Calculations on SiO2 [I41/amd] (on the lattice of GeO2) with DFT (PBEsol) (remark: doubtful: two programs disagree under PBEsol) yield a lowest optical phonon at the zone centre (negative if imaginary) of 200.6 cm⁻¹. With r²SCAN+D3(BJ), we obtain for InGa3Te3S [P3m1] (-2% biaxial strain in the (0001) plane) a lowest optical phonon at the zone centre (negative if imaginary) of 17.13 cm⁻¹. With r2SCAN meta-GGA, we obtain for tetragonal Ni2BaP2 [I4/mmm, tetragonal] (P = 3 GPa) a lowest optical phonon at the zone centre (negative if imaginary) of 105.7 cm⁻¹. Calculations on orthorhombic Hf2PbCaO6 [Imm2, orthorhombic] ((100)-plane biaxial strain: +2%) with DFT (PBEsol) yield a lowest optical phonon at the zone centre (negative if imaginary) of -42.60 cm⁻¹, a mean electronic relative permittivity of 5.446 and a long-wavelength refractive index (mean over directions) of 2.334. With SevenNet-l3i5 (machine-learned potential), we obtain for rhombohedral PtKF6 [R-3, rhombohedral] a lowest optical phonon at the zone centre (negative if imaginary) of 56.02 cm⁻¹. Calculations on orthorhombic ordered Sn0.2Si0.8 [Imm2, orthorhombic] with r2SCAN meta-GGA yield a lowest optical phonon at the zone centre (negative if imaginary) of 69.99 cm⁻¹, a mean lattice thermal conductivity at 300 K of 41.30 W/(m K) and a mean lattice thermal conductivity at 300 K with a single isotope of each element of 44.75 W/(m K). With DFT (PBEsol), we obtain for monoclinic In3BN2SbP [Cm, monoclinic] a lowest optical phonon at the zone centre (negative if imaginary) of 59.67 cm⁻¹. With DFT (PBEsol), we obtain for rhombohedral GaAl3P2Bi2 [R3m, rhombohedral] (+1.5% biaxial strain in (0001), no Poisson relaxation) a lowest optical phonon at the zone centre (negative if imaginary) of 27.93 cm⁻¹. With DFT (PBEsol), we obtain for cubic perovskite BaMoO3 [Pm-3m] (+2.4% biaxial strain in the (001) plane) a lowest optical phonon at the zone centre (negative if imaginary) of 126.3 cm⁻¹. With r²SCAN+D3(BJ), we obtain for orthorhombic SOF2 [Pca2_1, orthorhombic] a lowest optical phonon at the zone centre (negative if imaginary) of 28.14 cm⁻¹. As measured, ZrO2 (phase not stated) has a refractive index of 2.13. As measured, ZrO2 (tetragonal, P42/nmc) has an electronic permittivity of 4.9 (average over directions). With DFT (PBEsol), we obtain for monoclinic ZrO2 [C2/m, monoclinic] a lowest optical phonon at the zone centre (negative if imaginary) of 122.8 cm⁻¹, a mean electronic relative permittivity of 4.263 and a long-wavelength refractive index (mean over directions) of 2.065. Calculations on 1T-ZrTe2 [P-3m1, trigonal] (+2% [11-20] uniaxial strain) with BEEF-vdW yield a lowest optical phonon at the zone centre (negative if imaginary) of 94.57 cm⁻¹. Calculations on tetragonal Cr7Mo [I4/mmm, tetragonal] (+2% biaxial strain in (001), no Poisson relaxation) with HSE06 hybrid DFT yield a lowest optical phonon at the zone centre (negative if imaginary) of -58.15 cm⁻¹. Calculations on tetragonal ZnPd3 [I4/mmm, tetragonal] with DFT (PBEsol) yield a lowest optical phonon at the zone centre (negative if imaginary) of 134.2 cm⁻¹. In experiments on unstrained YVO4 (I41/amd), the refractive index is 1.97 (at 800 nm) and the size of the birefringence is 0.2268 (single crystal, at 589 nm, positive uniaxial). With r2SCAN meta-GGA, we obtain for scheelite-type YVO4 [I41/a] (+2% uniaxial strain along [001], other dimensions held) a lowest optical phonon at the zone centre (negative if imaginary) of 145.9 cm⁻¹, a mean electronic relative permittivity of 4.545, a long-wavelength refractive index (mean over directions) of 2.132 and a birefringence (extraordinary less ordinary index) of -0.096. Calculations on CoPdO2 delafossite with PET-OMat-S (machine-learned potential) yield a lowest optical phonon at the zone centre (negative if imaginary) of 156.1 cm⁻¹.